InAl2P3 (Cc, no. 9) by HSE -> computed band gap 2.3 eV
WMoGeSi3 (P4/mmm, no. 123), Fe_W defect (next to 2 Ge and 8 Si), 1 in every 8 substituted by PET-OMat-S (machine-learned potential) -> substitution energy 1.0 eV
wolframite-type InNbO4, Ir_Nb defect, 1 in every 4 substituted by optB88-vdW -> net spin moment of the cell 2 μB, largest spin moment on one atom 1.052 μB
HfTiZr4Ga4 (P4/m) by PET-OMat-S (machine-learned potential) -> shear modulus (Hill average) 68.81 GPa, Young's modulus (Hill average) 171.1 GPa, highest zone-centre vibration of the computed cell 260.7 cm⁻¹, energy of mixing from HfZr2Ga2 and TiZr2Ga2 in the P4/mbm structure 2.630 meV/atom, Poisson's ratio (Hill average) 0.243, longitudinal speed of sound in a polycrystal 5.231 km/s
Ba5Zn6 (P-6m2, no. 187) by optB86b-vdW -> density of states within about 0.4 eV of the Fermi level 0.865 states/eV per atom
RhCo3Al4 (P4/mmm, no. 123), Ru_Rh defect, 1 in every 4 substituted by DFT-LDA -> density of states within about 0.4 eV of the Fermi level 0.426 states/eV per atom
SrTiNiAs2(100) surface (I-4m2, no. 119), 3.9-Å-thick slab by GGA-PBEsol -> surface energy 1.1 J/m²
Na10SrSn12 (I-43m), neutral Na-on-Sn antisite, 46-atom cell by r²SCAN -> net spin moment of the cell 1 μB